Computed values

GGA-PBEsol gives interstitial O at the Σ23 (5 1̄4 3)/(5̄ 1̄3 6) asymmetric GB of bcc Mo, θ = 40.5° (position 54 in the MLIP stability order of 86 sites (most stable = 1), coverage of 0.66 solute atoms per nm²) (remark: not checked against measurements) an energy change on moving the solute from its most stable site in bulk Mo to this site (negative if bound) of -1.26 eV.